* divanadium nitride (V₂N) (P-31m), gold impurity atoms dissolved, chemical potentials bounded by the elemental phases or spontaneous vacancy formation, competing compounds not considered: optB86b-vdW on r²SCAN geometries (remark: the same calculation in r2SCAN missed its lab check; this route is in doubt) equilibrium activation energy of diffusion by V vacancies, from its most stable site (V-rich) 4.99 eV, equilibrium activation energy of diffusion by V vacancies, from its most stable site (N-rich) 3.34 eV